Computed values

r2SCAN meta-GGA run on TmCr6GaGe5 in Pm finished: modulus of elasticity in shear = 84 GPa, E-modulus = 193 GPa
r2SCAN meta-GGA run on ZnGeN2 in P-4m2 finished: modulus of elasticity in shear = 104 GPa, E-modulus = 263 GPa
r2SCAN+rVV10 run on InNbBr6 in P312 finished: modulus of elasticity in shear = 7 GPa, E-modulus = 17 GPa
r2SCAN meta-GGA run on ThFe4Sb12 in Im-3 finished: modulus of elasticity in shear = 71 GPa, E-modulus = 173 GPa